First-principles data

We ran r2SCAN, from the optical spectrum on TaZr3N2 in P4/nmm, no. 129 and found that its plasma energy of the free electrons is 4.35 eV.
We ran r²SCAN on the InSc2O(10-11) surface in P63/mmc, no. 194 and found that its surface energy is 1.11 J/m2.
We ran r²SCAN on Al3ReY2 in R-3m, no. 166 and found that its energy of formation is -0.46 eV/atom.
When InAl2P3 in Cc is calculated with HSE06, the theoretical least direct gap is 2.49 eV.